HfRuCoAl (space group F-43m) | DFT-r2SCAN | formation energy per atom -0.69 eV/atom
Na4BaAs2 (space group R-3m) | OFR2 | electron effective mass m* 0.11 m₀
YScIn2N4 (space group I-4m2) | DFT-PBEsol | wavenumber of the lowest-lying optical phonon at the Brillouin zone centre (negative if imaginary) 132.2 cm⁻¹ | mean clamped-ion dielectric constant 9.656 | isotropically averaged refractive index n(λ → ∞) 3.107
A15 Nb3Rh, Ti_Nb center, 1 in every 24 substituted | DFT (LDA) | near-Fermi-level density of states (DOS, window half-width ≈ 0.4 eV) 0.910 states/eV per atom
Ga2SeS, neutral S_Ga center (next to 1 Ga, 2 S and 1 Se) in a sheet, 32-atom host supercell | DFT-r2SCAN (remark: doubtful) | electron affinity 5.21 eV
BaSrIr2Rh4In8 (space group P2/m) | PET-OMat-S (machine-learned potential) | isotropic shear modulus μ (Hill approximation) 33.61 GPa | Hill-averaged Young's modulus 86.39 GPa | maximum zone-centre vibrational frequency of the computational cell 190.1 cm⁻¹ | formation energy referenced to the R-3m phases of BaIrRh2In4 and SrIrRh2In4 1.228 meV atom⁻¹ | Poisson's ratio (Voigt–Reuss–Hill average) 0.285 | aggregate compressional wave velocity VP 3.542 km/s
Sr2Pd(100) (space group I4/mcm), film 3.7 angstroms in thickness | HISS | near-Fermi-level density of states (DOS, window half-width ≈ 0.2 eV) 0.626 states/eV per atom
Au5Cu(10-10) (space group P-62m), film 8.5 angstroms in thickness | HSEsol (remark: doubtful) | near-Fermi-level density of states (DOS, window half-width ≈ 0.2 eV) 0.222 states/eV per atom
Au2ZnGa2 (space group P-3m1), (0001) surface, 5.3 Å film | TASK | calculated band gap Eg 0.00 eV
Cs2AlGaC4O12 (space group P-1) | DFT-HSE06 | average volume per atom 13.5 Å^3/atom
Cs2SnCl2At2 (space group I4/mmm), F_Cl center, 1 in every 10 substituted | DFT-HSE06 | cell length c 19.73 angstrom | avg. dopant–NN distance (2 neighbors) 2.309 angstrom | per-atom volume change ΔV/V0 -1.709 %
Ti5VC3 (space group Cmmm), W_V center, 1 in every 4 substituted | DFT-r2SCAN | near-Fermi-level density of states (DOS, window half-width ≈ 0.4 eV) 0.579 states/eV per atom